DFT results

DFT (PBEsol) predicts that B1 neodymium monophosphide has a lattice constant a of 5.775 Å. As measured, it has a = 5.83 Å (NaCl type (B1)). r²SCAN+D3(BJ) predicts that the (100) surface of tetragonal Pd<sub>2</sub>PtHf (space group I4/mmm) (film thickness 7.9 Å) has a work function of 4.34 eV. DFT (r2SCAN) gives the (11-20) surface of rhombohedral ordered Cd<sub>0.6</sub>Hg<sub>0.4</sub>S<sub>0.4</sub>Te<sub>0.6</sub> (space group R3m) (film thickness 4.4 Å) a mean distance to the nearest neighbour of 2.616 Å, a distance between the film's outermost nuclei of 3.059 Å and a shortest distance between two atoms of 2.464 Å. DFT-LDA predicts that a Sb substitutional on Mo (Sb<sub>Mo</sub>) (site 1 of 2) in monoclinic Mo<sub>2</sub>WTaSe<sub>8</sub> (space group Cm) (1 out of 4) (remark: doubtful: it includes the strain energy of another functional's geometry) has a substitution energy of 4.30 eV.